Simulation summary

[PBE+D3(BJ)] ScSb3Se3Te3 in R3m: formation energy from the elements = -0.49 eV/atom
[rev-vdW-DF2] GaAlPSb in Pmm2: polycrystalline shear wave velocity = 2.955 km/s, Θ_D (elastic) = 335.0 K
[LDA] TiCo2Be in Fm-3m (remark: doubtful): density of states within about 0.2 eV of the Fermi energy = 0.178 states/eV per atom
[PBE+U] BaMnSb2 in I4/mmm, under 0.5 GPa pressure: net magnetization = 0.00 Bohr magnetons per atom